Computed values

When orthorhombic Cd1 Si1 Te4 Zn1 (space group Ama2, No. 40) is calculated with GLLB-SC, the hole mass (harmonic mean over directions) is 0.353 m_e.

We ran r2SCAN on monoclinic Al1 As6 In6 P1 (space group Cm, No. 8) and found that its hole mass (harmonic mean over directions) is 0.087 m_e.

When tetragonal C1 Mg2 Na2 S1 (space group P4mm, No. 99) ((001) in-plane biaxial strain of +1.5%) is calculated with PW91, the hole mass (harmonic mean over directions) is 0.872 m_e.

We ran WC on matlockite-type SrFBr (space group P4/nmm, No. 129) (remark: doubtful) and found that its hole mass (harmonic mean over directions) is 1.103 m_e.

We ran PBEsol on orthorhombic Hf1 O6 Pb1 Sr1 Ti1 (space group Pmmm, No. 47) ((001) plane strained biaxially by +3%, remaining dimensions unchanged) and found that its hole mass (harmonic mean over directions) is 0.502 m_e, its energy relative to the unstrained cell is 27.45 meV/atom and its mean in-plane stress, positive in tension is 10.98 GPa.

We ran r2SCAN on monoclinic Bi4 I1 O4 P1 (space group C2/m, No. 12) and found that its hole mass (harmonic mean over directions) is 0.728 m_e.

When monoclinic barium hexafluorotitanate (BaTiF6) (space group P2/m, No. 10) is calculated with PBE (remark: doubtful), the hole mass (harmonic mean over directions) is 0.865 m_e.

We ran LDA on trigonal Ga1 Sb2 Y1 (space group P3m1, No. 156) and found that its hole mass (harmonic mean over directions) is 0.197 m_e.

We ran SCAN on Al4SbAs3 (space group P-43m) (-3% uniaxial strain along [001]) and found that its hole mass (harmonic mean over directions) is 0.214 m_e.

When tetragonal Ba1 O4 Pb1 Ti1 (space group I4mm, No. 107) is calculated with revPBE, the hole mass (harmonic mean over directions) is 0.764 m_e.

When monoclinic O6 Si2 Ti1 (space group C2, No. 5) ((100) in-plane biaxial strain of +1%) is calculated with r2SCAN, the hole mass (harmonic mean over directions) is 2.613 m_e.

When rhombohedral silver orthoborate (Ag3BO3) (space group R-3c, No. 167) ((0001) plane strained biaxially by +1.5%, remaining dimensions unchanged) is calculated with PBE (remark: doubtful), the hole mass (harmonic mean over directions) is 3.131 m_e.

When HfZrO4 (space group Pmn21) (at 20 GPa) is calculated with PBE, the hole mass (harmonic mean over directions) is 2.417 m_e.

When tetragonal Cd1 Ga2 Ge1 N4 (space group I-4, No. 82) ((001) in-plane biaxial strain of -0.75%) is calculated with PBEsol (remark: doubtful), the hole mass (harmonic mean over directions) is 0.304 m_e.

When BaSrZrTiO6 (space group Pmmm) (-0.8% uniaxial strain along [010]) is calculated with PBE (remark: doubtful), the hole mass (harmonic mean over directions) is 1.295 m_e.

When trigonal Mg2 O3 Zn1 (space group P-3m1, No. 164) (+3% uniaxial deformation along [0001], cell otherwise fixed) is calculated with PBEsol, the hole mass (harmonic mean over directions) is 1.059 m_e.

When Ba2ScTaO6 (space group Pmm2) (+3% uniaxial strain along [100], other dimensions held) is calculated with rSCAN (remark: doubtful), the hole mass (harmonic mean over directions) is 1.661 m_e.

When Ge2ZrTiO8 (space group P2) (+1.5% biaxial strain in the (001) plane) is calculated with r2SCAN (remark: doubtful), the hole mass (harmonic mean over directions) is 2.698 m_e.

We ran PBEsol on rock salt strontium selenide (uniaxial [001] strain of +2.4%) and found that its hole mass (harmonic mean over directions) is 0.406 m_e, its energy relative to the unstrained cell is 4.846 meV/atom and its uniaxial stress, positive in tension is 2.125 GPa.

When chalcopyrite ZnSnP2 (space group I-42d) is calculated with LDA, the hole mass (harmonic mean over directions) is 0.148 m_e.

When 18R-zinc sulfide (uniaxial [0001] strain of +1%) is calculated with mBJ, the hole mass (harmonic mean over directions) is 0.635 m_e. Measurements on unstrained ZnS (phase not stated) find a hole mass of 0.58 m_e.

We ran PBE on trigonal Au3 Cs1 O2 (space group P-3m1, No. 164) ((10-10) in-plane biaxial strain of -1.5%) and found that its hole mass (harmonic mean over directions) is 0.604 m_e, its energy relative to the unstrained cell is 0.638 meV/atom and its mean in-plane stress, positive in tension is -0.162 GPa.

We ran PBEsol on Al8P7As (space group Cm) (+2% biaxial strain in the (010) plane) (remark: doubtful) and found that its hole mass (harmonic mean over directions) is 0.371 m_e.

When monoclinic Li1 Na1 Nb1 O6 Ta1 (space group C2, No. 5) is calculated with PBE, the hole mass (harmonic mean over directions) is 2.063 m_e.